formula & symmetry & case & theory & remark & result \\
\hline
Na₂MgSnSe₄ (sodium magnesium tin selenide) & I4̄ & (100) surface plane, d_slab = 6.9 Å & HISS & - & VBM depth below vacuum 6.68 eV \\
MoRh7 & Fm-3m & neutral Rh-on-Mo antisite, 32-atom cell & DFT-r2SCAN & - & mean density of states in a window of roughly ±0.4 eV centred on EF 1.172 states/eV per atom \\
Mg3Y3Pt2Al & P-62m & - & HISS+SOC & - & mean density of states in a window of roughly ±0.2 eV centred on EF 0.547 states/eV per atom \\
Ti-Co-Ni compound Ti₃CoNi₂ & Immm & - & vdW-DF2 & doubtful: it includes the strain energy of another functional's geometry & ΔH_mix relative to TiCo (Immm) and TiNi (Immm) 8.946 meV per atom \\
Ge7Si & Pm & - & DFT-HSE06 & - & calculated maximum gap around the Fermi energy 0.526 eV; calculated electronic gap between occupied and empty levels 0.526 eV \\
Fr₂TlTaO₄ (francium thallium tantalum oxide) & Imm2 & neutral vacant Ta site (VTa), periodic cell with 32 atoms & DFT-r2SCAN & - & total spin magnetic moment of the cell 5 μ_B; maximum spin magnetic moment on a single atom 1.457 μ_B \\
ordered Ge₁.₅Si₁.₅C₄ & R3m & As replacing Ge (AsGe) (site 2 of 3), with 8.33% arsenic & DFT-r2SCAN & - & unit-cell edge length a 3.094 angstrom; lattice parameter c 52.92 angstrom; average distance from the impurity site to the 4 nearest atoms 1.915 angstrom; atomic volume change ΔΩ/Ω0 -0.008 % \\
covellite copper monosulfide & P6₃/mmc & neutral vacant Cu site (VCu) (4-fold site), periodic cell with 36 atoms & DFT-PBEsol & - & mean density of states in a window of roughly ±0.4 eV centred on EF 0.379 states/eV per atom \\
GaInNAs & Pmc2₁ & (110) surface plane, d_slab = 16.4 Å & DFT-PBEsol & - & surface energy γ 0.66 J/m2 \\
HfTa2Al2 & - & (100) film, about 11 Å thick (on the ordered crystal's own axes), with Ga for the outermost Al & DFT-PBEsol & - & average nearest-neighbor distance 2.637 angstrom; geometric thickness (center to center of the outermost atoms) 9.162 angstrom; substituent–host NN distance in the slab 2.542 angstrom \\
Ba2Sc2Sb2P & I4/mmm & (100) surface, 7.4 Å film & DFT-PBEsol & - & mean density of states in a window of roughly ±0.2 eV centred on EF 0.809 states/eV per atom \\
ZnHfN₂ (zinc hafnium nitride) & P3m1 & Ge replacing N (GeN) (6-fold site), 1 out of 18 & mTASK & - & total spin magnetic moment of the cell 1 μ_B; maximum spin magnetic moment on a single atom 0.334 μ_B \\
LaNa₂O₆I & R3̄ & Cl replacing O (ClO), 1 out of 18 & DFT-HSE06 & - & calculated maximum gap around the Fermi energy 1.529 eV; calculated electronic gap between occupied and empty levels 1.529 eV; total spin magnetic moment of the cell 1 μ_B; maximum spin magnetic moment on a single atom 0.165 μ_B \\
Sr-Au-Zn-In compound SrAu₄ZnIn & - & (100) surface slab, thickness t ≈ 7 Å & DFT-HSE06 & - & calculated Eg 0.00 eV \\
Ca₂Pt₃AgGe₄ (calcium platinum silver germanide) & P4̄m2 & neutral vacant Ca site (VCa), periodic cell with 30 atoms & DFT-HSE06 & - & mean density of states in a window of roughly ±0.4 eV centred on EF 0.359 states/eV per atom \\
AgCu3 & P4/nmm & (100) surface, 5.5 Å film & SG4 & doubtful: it includes the strain energy of another functional's geometry & surface energy γ 1.61 J/m2 \\
BaRuPtO₆ (barium ruthenium platinum oxide) & P312 & (112̄0) surface plane, d_slab = 5.3 Å & DFT-r2SCAN & - & net spin moment 0.00 μB per atom \\
Ti₂Si₅C₇ & R3m & N replacing C (NC) (site 6 of 7), with 14.3% nitrogen & N12 & - & calculated electronic gap between occupied and empty levels 0.000 eV \\
HgZn2Se2Te & P3m1 & (11-20) surface, 4.2 Å film & BLYP+D3 & - & VBM depth below vacuum 5.35 eV \\
TaCo3 & I4/mmm & - & DFT-r2SCAN & - & unit-cell edge length a 3.608 angstrom; lattice parameter c 7.434 angstrom \\
Ac2Cu2O5 & C2/m & (100) surface, 12.7 Å film & DFT-PBEsol & - & surface energy γ 0.54 J/m2 \\
Cs₂LiIrBr₆ (cesium lithium iridium bromide) & P3̄m1 & - & DFT-PBEsol & - & VRH shear modulus G 5.54 GPa; Young's modulus E in the Hill approximation 14.27 GPa; C11 25.95 GPa; C12 7.91 GPa; C13 2.79 GPa \\
Zr-Zn-In compound Zr₆Zn₅In & Immm & (001) surface plane, d_slab = 13.1 Å & DFT-PBEsol & - & electron work function 3.87 eV \\
Rb3IrO4 & I4/mmm & Pt substituting for Ir, 1 in 4 & DFT-r2SCAN & doubtful: the cells may be in different spin or electronic states, so their differences needn't come from the stated change & calculated maximum gap around the Fermi energy 0.390 eV; calculated electronic gap between occupied and empty levels 0.390 eV \\
BiSbSeTe₂ & R3m & ultrathin sheet, 1-layer slab & rSCAN & doubtful & conduction band minimum below the vacuum level 4.78 eV \\
ordered GaP₀.₅As₀.₂₅Sb₀.₂₅ & Pm & neutral vacant Ga site (VGa) (next to 2 As, 1 P and 1 Sb), supercell size: 32 atoms, reference: pure elements & DFT-r2SCAN & doubtful & E_f 2.51 eV \\
ordered Sc₁.₅Al₀.₅N & P6₃/mmc & S replacing N (SN), 1 out of 16 & DFT (LDA) & - & mean density of states in a window of roughly ±0.4 eV centred on EF 0.382 states/eV per atom \\
PtSi₂ (platinum silicide) & Pnnm & - & TM & - & calculated Eg 0.00 eV \\
Ba₂NH (barium nitride hydride) & P3̄m1 & (112̄0) surface plane, d_slab = 5.8 Å & DFT-r2SCAN & - & VBM depth below vacuum 1.88 eV \\
Mg3Y2Si3N8 & Pm & neutral Si vacancy (site 2 of 2), 32-atom cell & BEEF-vdW & - & calculated maximum gap around the Fermi energy 1.139 eV; calculated electronic gap between occupied and empty levels 0.000 eV \\
Ti3ZnN & P63/mmc & - & DFT-r2SCAN & - & unit-cell edge length a 5.682 angstrom; lattice parameter c 4.879 angstrom; ρ 5.429 g/cc; average nearest-neighbor distance 2.209 angstrom; closest atom–atom distance 2.051 angstrom \\
Ca₂AuCu₃Ge₄ (calcium gold copper germanide) & P4̄m2 & Pt replacing Au (PtAu), 1 out of 4 & DFT-HSE06 & doubtful: it includes the strain energy of another functional's geometry & energy of substitution -1.11 eV \\